First-principles data

Compound, Symmetry, System, Functional, Remark, Calculated bandgap [eV], lab value
tetragonal InSc2YN4, "I4/mmm, #139", -, RPBE, -, 0.7, -
tetragonal PbBe2LiGe, "P4/nmm, #129", -, PBE, -, 0.0, -
hcp elemental lead (10-10) surface, -, 12.0 Å film, r2SCAN, doubtful, 0.0, "bulk Pb (phase not stated): band gap 0 eV (a metal, no gap)"
B3N2As, Imm2, "(100) surface, 7.1 Å film", LDA, -, 1.4, -
HfTiSi2, Pmn21, "(100) surface, 7.4 Å film", LDA, -, 0.0, -
orthorhombic GaB2N3 (100) surface, "Imm2, #44", 4.1 Å film, HSE06@PBE, -, 2.3, -
monoclinic In2Cu3ScO6, "C2/m, #12", -, HSE06, -, 2.4, -
strontium dichloride, -, "thin (010)-oriented layer, about 13 Å thick, with I for the outermost Cl", HSE06, -, 4.9, -